Calculated properties

Calculations on V₂Y₂O₃S₂ (I4/mmm) (double counting: following, kelvin: 600) with PBEsol+DMFT at 600 K yield a spectral weight on magnetic ions normalised to the total at the poorer edge of the DMFT energy gap, assigned 0 if there is no gap or a broad band sets it of 77 %.

Calculations on K2PdH4 (I4/mmm) (start: HSE06) with G₀W₀@HSE06 yield an excess of the smallest direct quasiparticle bandgap over the fundamental one in one-shot GW from HSE06 of 0.00 eV.